F loss from MoF6* to give MoF5* and F* on the Si-terminated (10-11) facet of hexagonal-phase MoSi2
functional: rev-vdW-DF2
remark: the surface itself rearranges
Mo-F distance in the transition state (breaking bond): 2.96 Å
magnitude of the transition state's imaginary frequency (rigid slab): 46 cm-1
net Bader charge on the adsorbate in the transition state: -2.32 e
zero-point correction to the forward barrier: 0.01 eV